DFT results

Task: estimate the SevenNet-l3i5 (machine-learned potential) result for WMo3S6 in Pm.
Answer: formation energy -0.7 eV/atom

Q: What does BEEF-vdW give for Ga2Zn6Mg in Immm?
A: The density of states within about 0.2 eV of the Fermi level is 0.318 states/eV per atom.

Q: What does DFT (PBEsol) give for Zn2Ag2Ba in I4/mmm?
A: The bulk modulus is 55 GPa.

Q: What does AM05 give for TaCr2 in Fd-3m?
A: The density of states within about 0.4 eV of the Fermi level is 1.072 states/eV per atom.